Calculated properties

Crystal & Symmetry & System & Functional & Remark & Result \\
\hline
the reaction cyclo[C(C(C)(CH2))CCC(CH2)CHCH]* → cyclo[C(CC)CCC(CH2)CHCH]* + CH2* on Ru(10-15) & - & - & rev-vdW-DF2 & not checked against measurements & Δ_rE for separately adsorbed species 0.33 eV \\
fluorinated α-Al2O3(1-102), with 8.2 terminal F and 8.2 bridging F per nm² & - & recoil ejection of AlF from the surface, kick along the outward normal to the group AlF as a whole with ligands that it shared with its neighbours, which has 5 Al-O and 2 F-Al bonds to the surface and whose Al lies 3.19 Å below the highest atom, 1.22 nm² cell at 0 K, one trajectory after a recoil of 21.16 eV & r²SCAN molecular dynamics & - & Δz of AlF at 5.82 fs 0.530 Å; Δz of AlF at 12.35 fs 1.06 Å; Δz of AlF at 20 fs 1.57 Å; Δz of AlF at 28.07 fs 2.03 Å; Δz of AlF at 37.5 fs 2.52 Å; Δz of AlF at 47.71 fs 3.02 Å \\
rearrangement of adsorbed Ta(NH2)Br3 to adsorbed Ta(HBr)(NH)Br2 on the N-terminated (10-11) surface of ε-TaN & - & - & optB88-vdW//rev-vdW-DF2 & this method puts whole depositions too far uphill & Δ_rE for separately adsorbed species 1.28 eV \\
amorphous TiO2 surface with an OH density of 4.1 nm⁻² & - & H2 adsorbed on a full inhibitor layer of 3-hexyne (bound by hexyne + H* → C6H11*; 2.7 per nm²), cell footprint 1.46 nm² & r²SCAN+rVV10 & one patch of a glass that a learned potential made & change in the cell's dipole moment on adsorption (positive if its positive end points outward) -0.02 e Å; shift in the adsorption energy due to zero-point vibrations 0.05 eV; harmonic ΔS of adsorption at 250 °C and 1 bar -72 J/(mol K) \\
gaseous IrS3 & - & name: iridium trisulfide & r²SCAN-D4//ωB97X-D3(BJ) & not checked against measurements; lacks the spin-orbit correction & adiabatic ionization energy (AIE) including structural rearrangement of the cation 9.36 eV \\
one Re atom on free-standing monolayer 1H-TaS2 with one S vacancy in the upper face & - & - & r²SCAN+rVV10 on rev-vdW-DF2 geometries & this method missed its lab check; a second code binds it more weakly; noisy, as this method makes the sheet falsely magnetic & E_b at the lowest-energy site, relative to the free atom (positive = bound) 5.32 eV; energy at the penetration transition state, referenced to the free atom -2.89 eV \\
aqueous oxidation of the Ge-H bond of GeH(GeH3)2-H (a cluster model of germanium) by H2O2 with F⁻ & - & 3 more explicit waters, c(etchant) = 1 mol/L, etchant preassembled, oxidation in one step & ωB97M-V/SMD//B3LYP-D4 & this method missed its lab check & ΔE_el(separated reactants → reactant complex) -24.9 kJ/mol; relative electronic energy of the product complex (separated reactants set to zero) -392.3 kJ/mol \\
gaseous LuH2 & - & name: lutetium dihydride & ωB97X-D3(BJ) & - & distance from the lutetium centre to a ligand hydrogen atom 1.930 Å; H–Lu–H angle 119 deg \\
amorphous InGaZnO4 (cooled at 270 K/ps) & - & Zn atom (bonded to 4 O at 1.91 to 2.00 Å), defect-free, quenched sample 6 & HSE06 on r²SCAN geometries & such values missed their lab check; a learned potential made the glass & zinc-67 quadrupolar coupling C_Q -22.9 MHz \\
Cu2O & Pn-3m & B on O's site & r²SCAN & - & minimum B–O interatomic distance in charge state +1 1.31 Å; B displacement from the ideal lattice site, charge state +1 0.75 Å; minimum B–O interatomic distance in charge state 0 1.31 Å; B displacement from the ideal lattice site, charge state 0 0.63 Å; minimum B–O interatomic distance in charge state -1 1.32 Å; B displacement from the ideal lattice site, charge state -1 0.66 Å \\
reaction Ni(CH2CHCH2)(Cp)* → Ni(CH2CHCH)(Cp)* + H* on Ni-terminated δ-Ni2Si(100) (axes b < a < c) & - & - & rev-vdW-DF2 & this method puts whole depositions too far uphill & Δ_rE for separately adsorbed species 0.17 eV \\
hydroxylated rutile SnO2(110), with 4.7 terminal OH and 4.7 bridging OH per nm² & - & Cl atom (in Cl3Hf; bonded to Hf; accepting an H bond from O; one of 3 alike) of the adsorbed product of the step O-H* + HfCl4 → O-HfCl3* + HCl, adsorbed at a surface density of 0.78 × 10¹⁴ per cm² & r²SCAN ΔSCF on r²SCAN+rVV10 geometries & its lab check passed, but had no case like this; the product may have lower forms & Cl 2p3/2 binding energy (referenced to the vacuum level of the adsorbate-free surface, calibrated to one measured line) 203.79 eV \\
amorphous 3:1:2 indium-gallium-zinc oxide & - & O atom (bonded to 2 In and 1 Zn; 3.82 Å from the defect) at interstitial H (charge -1; as a hydroxyl; nearest metals Zn at 2.3 Å, Zn at 2.5 Å, In at 2.8 Å, In at 2.8 Å and Zn at 2.9 Å) & r²SCAN & not checked against measurements; a learned potential made the glass; it may ionize in a larger cell; metals trap two of the electrons, and in HSE06 such forms are almost never as stable as charge +1; without the cell's charged background, about 0.2 eV higher per unit of positive charge; with the core hole its sign may differ & O 1s binding energy shift in the initial-state approximation, relative to the O mean in the pristine film -0.14 eV; initial-state contribution to the O 1s binding energy shift, referenced to the same atom with no defect present 0.18 eV \\
Cu & Fm-3m & Al-Mn pair (Al on Cu's site and Mn on Cu's site), 108-site supercell, 2.65 Å apart, on lattice sites 2.53 Å apart, sharing 4 host neighbours & r²SCAN & - & Al magnetic moment 0.01 μ_B; Mn magnetic moment 3.86 μ_B \\
the gas-phase dissociative electron attachment e⁻ + NiO(OH) → Ni(OH) + O⁻ & - & - & B2GP-PLYP-D3(BJ)//ωB97X-D3(BJ) & not checked against measurements; spin-contaminated; an electronic state is unsure & minimum energy thermochemically required for the reaction at 0 K 2.53 eV \\
asymmetric Σ3 (110)/(114) tilt boundary about [1-10] in face-centred cubic aluminum & - & - & RPBE & not checked against measurements & interfacial work of separation 1.54 J/m^2 \\